Computed values

Q: What does r2SCAN meta-GGA give for platinum on the aluminum site in monoclinic Al7BN8 [Cm, No. 8] (an ordered alloy, on the 4b site with 4 N neighbours at a mean 1.90 Å)?
A: The QTAIM charge of the Pt atom with the defect in the +2 charge state is 0.99 e, the QTAIM charge of the Pt atom with the defect in the +1 charge state is 0.87 e, the QTAIM charge of the Pt atom with the defect in the 0 charge state is 0.57 e, the QTAIM charge of the Pt atom with the defect in the -1 charge state is 0.20 e, the QTAIM charge of the Pt atom with the defect in the -2 charge state is -0.28 e and the QTAIM charge of the Pt atom with the defect in the -3 charge state is -0.75 e.

Q: What does r2SCAN+rVV10 give for Pt on Sb's site in BiSbTe3 [P2/m] (an ordered alloy)?
A: The QTAIM charge of the Pt atom with the defect in the +1 charge state is -0.28 e and the QTAIM charge of the Pt atom with the defect in the -1 charge state is -0.34 e.

Task: estimate the r2SCAN meta-GGA result for Pt on Te's site in α-TeO2 [P41212] (remark: this charge state isn't settled).
Answer: QTAIM charge of the Pt atom with the defect in the +3 charge state 1.52 e, QTAIM charge of the Pt atom with the defect in the +1 charge state 1.52 e, QTAIM charge of the Pt atom with the defect in the 0 charge state 1.40 e, QTAIM charge of the Pt atom with the defect in the -1 charge state 1.20 e, QTAIM charge of the Pt atom with the defect in the -2 charge state 0.90 e and QTAIM charge of the Pt atom with the defect in the -4 charge state 0.54 e

Q: What does r2SCAN meta-GGA give for platinum on the zinc site in cubic Zn4SeS3 [P-43m, No. 215] (an ordered alloy)?
A: The QTAIM charge of the Pt atom with the defect in the 0 charge state is 0.25 e, the QTAIM charge of the Pt atom with the defect in the -1 charge state is 0.01 e and the QTAIM charge of the Pt atom with the defect in the -2 charge state is -0.24 e.